Calculated properties

Task: estimate the r2SCAN meta-GGA result for AcOBr (No. 129).
Answer: B/G 1.76, longitudinal wave speed c_L 3.56 km/s, speed of sound (transverse waves) 2.02 km/s, Debye-averaged speed of sound 2.25 km/s, θ_D 234 K and minimum phonon thermal conductivity 0.52 W/m·K

Task: estimate the r2SCAN meta-GGA result for ZrH2Te (No. 160).
Answer: B/G 1.51, longitudinal wave speed c_L 5.11 km/s, speed of sound (transverse waves) 3.03 km/s, Debye-averaged speed of sound 3.35 km/s, θ_D 412 K and minimum phonon thermal conductivity 1.1 W/m·K